Simulation summary

* trigonal Co3 Fe1 Pd2 (11-20) surface in P-3m1, no. 164, 7.8 Å film: MACE-MPA-0 (machine-learned potential) surface energy 1.80 J/m²
* Ni1 Y2 Zn1, (110) film, about 10 Å thick: PBEsol work function 3.29 eV
* orthorhombic In1 Nb1 Ti2 (001) surface in Cmcm, no. 63, 9.4 Å film: HSE12s (remark: doubtful: it includes the strain energy of another functional's geometry) surface energy 2.00 J/m²
* HfTi2Al2, (100) film, about 7 Å thick (on the ordered crystal's own axes), with In for the outermost Al: LDA density of states within about 0.2 eV of the Fermi level 1.230 states/eV per atom
* FePt3 in P63/mmc, (0001) surface, 8.9 Å film: PBEsol largest spin moment on one atom 3.259 μB
* tetragonal Hf5 Nb1 Rh4 (110) surface in P4/mmm, no. 123, 4.7 Å film: PBEsol surface energy 1.84 J/m²
* monoclinic Mo2 Sb3 (100) surface in C2/m, no. 12, 5.9 Å film: r2SCAN+SOC work function 5.01 eV
* orthorhombic Ir1 S1 Sb1 (100) surface in Pca2<sub>1</sub>, no. 29, 12.1 Å film: HSE06 surface energy 1.34 J/m²
* Sc5CSe4 in I4/m, neutral Sc interstitial, 30-atom cell: r2SCAN density of states within about 0.4 eV of the Fermi level 0.463 states/eV per atom
* rhombohedral Cl1 Cs1 F6 (11-20) surface in R-3, no. 148, 3.9 Å film: LDA calculated smallest direct gap 2.791 eV
* tetragonal C1 Si7 (100) surface in I-42m, no. 121, 12.9 Å film: r2SCAN+rVV10 electron affinity 4.77 eV
* monoclinic Nb5 Ta6 (001) surface in C2/m, no. 12, 18.5 Å film: r2SCAN mean distance to the nearest neighbour 2.759 Å, distance between the film's outermost nuclei 17.33 Å, shortest distance between two atoms 2.551 Å
* monoclinic Ag7 Au1 Ca2 P4 in Pm, no. 6: PET-MAD-S 1.6 (machine-learned potential) elastic Debye temperature 241.4 K
* cubic As1 Au1 Bi1 (001) surface in P2<sub>1</sub>3, no. 198, 9.8 Å film: BLYP work function 3.97 eV
* orthorhombic Br1 I2 Na3 (100) surface in Immm, no. 71, 11.0 Å film: HSE06 electron affinity 2.09 eV
* ZnPS3 in R-3, sheet, 1 layer: rVV10 ionization potential 6.22 eV
* monoclinic Cu2 Sn1 Te3 in Cm, no. 8, Ag<sub>Cu</sub>, 1 in 10: LDA density of states within about 0.4 eV of the Fermi level 0.239 states/eV per atom
* rhombohedral Ag2 Br6 Ru1 in R-3, no. 148, sheet, 2 layers: LDA net moment 0.22 μB per atom
* rhombohedral Mg1 Mn2 O6 Sn1 in R3, no. 146, F<sub>O</sub> (site 1 of 2), 1 in 24: HSE06 calculated widest gap near the Fermi level 2.093 eV, calculated gap between filled and empty levels 2.093 eV, net spin moment of the cell 33 μB, largest spin moment on one atom 4.332 μB
* rhombohedral Al2 Ga3 N3 P2 in R3m, no. 160: r2SCAN+SOC density of states within about 0.2 eV of the Fermi level 0.059 states/eV per atom
* monoclinic Ag2 Cr2 S6 Si1 in C2/m, no. 12, I<sub>S</sub> (3-fold site), 1 in 18: r2SCAN (remark: not the ground state) substitution energy 1.05 eV
* trigonal Pt2 Rh1 Ru3 in P3m1, no. 156: r2SCAN+D3(BJ) volume 14.0 Å³ per atom
* trigonal Pt4 Rh7 Ru1 in P-3m1, no. 164, Au<sub>Rh</sub> (site 4 of 4), 14.3% Au: r2SCAN density of states within about 0.4 eV of the Fermi level 1.320 states/eV per atom
* orthorhombic Al1 Mn1 S4 Y1 in Imma, no. 74: HSE06 (remark: not the ground state) calculated widest gap near the Fermi level 0.986 eV, calculated gap between filled and empty levels 0.986 eV, largest spin moment on one atom 4.586 μB